crystal; symmetry; system; theory; result
monoclinic Cu5 Ge2 P13 Si10; No. 8; close pair; PBEsol; interaction energy of the pair (negative for attraction) -0.629 eV
LiMgInO3; Imm2; (010) surface, 8.6 Å film; r²SCAN; electron affinity 2.77 eV